Computed values

[DFT-r2SCAN] Ag₃Al₅ (Cm, monoclinic): shortest Ag nearest-neighbour distance = 2.719 Å, longest Ag bond length in the first coordination shell = 2.928 Å
[PET-OMat-S (machine-learned potential)] Zr₃Pt₄Ge₄ (Immm, orthorhombic): K_0 = 162 GPa